Formula & Space group & Case & Method & Remark & Result \\
\hline
amorphous InGaZnO4 cooled from the melt at 3 K/ps & - & O atom (neighbours Ga at 1.89 Å (which has 5 O), In at 2.14 Å (6 O), In at 2.24 Å (4 O), In at 2.28 Å (6 O); 2.93 Å from the defect) at an O vacancy holding one H (charge 0; as H on metal; the missing O was bonded to 2 In and 1 Zn; nearest metals In at 1.9 Å, In at 2.1 Å, Zn at 2.1 Å, Ga at 3.3 Å and Zn at 3.4 Å) & LAK on r²SCAN geometries & not checked against measurements; a learned potential made the glass; it may ionize in a larger cell; this form is never the stable one in HSE06 & oxygen-17 isotropic hyperfine coupling (HFC) -61.0 MHz; ¹⁷O hyperfine principal value (smallest in magnitude) -54.5 MHz; ¹⁷O hyperfine tensor eigenvalue of second-largest magnitude -54.8 MHz; largest-magnitude principal component of the oxygen-17 hyperfine interaction -73.8 MHz \\
AlN with dual cation substitution by Mg (4.17%) and Ge (4.17%) in the layered-hexagonal (h-BN-type) phase, layers held planar & - & stress-free, one quasi-random Al44Mg2Ge2N48 cell & r²SCAN+rVV10 & - & average Bader charge of Al 2.53 e; average Bader charge of Mg 1.71 e; average Bader charge of Ge 2.16 e; average Bader charge of N -2.48 e \\
1T-HfS2 & P-3m1 & vanadium (V, which isn't a vacancy) on Hf's site & DD-RSH-CAM & less sure for a partly filled d or f shell; this method missed its lab check & (0/1−) CTL above the VBM 0.13 eV; (0/1−) CTL below the CBM 1.94 eV \\
4H-SiC(0001) slab whose top-layer Si atoms are each capped with a single H & - & etch step (*C)3Si• + Br2(g) → (*C)3SiBr + Br(g) (the dangling bond taking Br from Br2), 0.98 nm² cell & r²SCAN+rVV10 & on the hexagonally stacked one of this polytype's two terraces & outward surface dipole change per cell from before to after the step, with any gas-phase product removed -0.08 e Å \\
NH3* → NH2* + H* on Rh(111) with 2.5 nm⁻² of preadsorbed N,N'-dimethylacetamidinate & - & 1.57 nm² cell, Me-amd: N,N'-dimethylacetamidinate & harmonic transition-state theory on rev-vdW-DF2 & this method missed its lab check on clean surfaces' barriers & log₁₀ of the forward rate constant kf (s⁻¹) at 200 °C 2.9; log₁₀ of the forward rate constant kf (s⁻¹) at 300 °C 4.7; log₁₀ of the forward rate constant kf (s⁻¹) at 400 °C 6.1; log10(k_rev/s⁻¹) at 300 °C, per site at unit coverages 3.6; log10(sr) at 300 °C, with sr the reactive sticking coefficient without blocking by the layer -4.7 \\
SiO2 on Si(110) & - & Si atom (bonded to 1 H at 1.49 Å and 3 Si at 2.35 to 2.38 Å; 4.2 Å from the defect's centre; 0.9 Å into the Si from the interface) at interstitial H (charge +1; 0.1 Å into the amorphous SiO2 from the interface) in a stack & HSE06 ΔSCF & atoms' shifts narrowly missed their lab check; one small model of the interface; atoms move off their sites; the frozen core made Si's shifts 12% too large in test molecules & Si 2p chemical shift relative to the same atom in the absence of the defect 0.43 eV \\
monoclinic HfO2(-111) with hydroxyl coverages of 2.3 OH/nm² (terminal) and 2.3 OH/nm² (bridging) & - & reaction O-H* + O-AlMe(OiPr)* → (O)2Al(OiPr)* + CH4 (later ligand exchange; following O-H* + AlMe2(OiPr) → O-AlMe(OiPr)* + CH4; the grafted Al is bonded to one O and one OH of the surface), 1.31 nm² cell & transition-state theory on rev-vdW-DF2//r²SCAN+rVV10 & r2SCAN+rVV10 missed its lab check on barriers & log10 of the rate constant in s⁻¹ at 100 °C -8.0; log10 of the rate constant in s⁻¹ at 200 °C -3.5; log10 of the rate constant in s⁻¹ at 300 °C -0.6; log10 of the rate constant in s⁻¹ at 400 °C 1.4 \\
diffusion of H along the (10-12)[1-210] symmetric tilt GB in hcp Ru & - & - & DFT (PBEsol) & the same calculation in r2SCAN missed its lab check & segregation energy referenced to the solute's lowest-energy site in bulk Ru (negative values favor segregation) -0.11 eV \\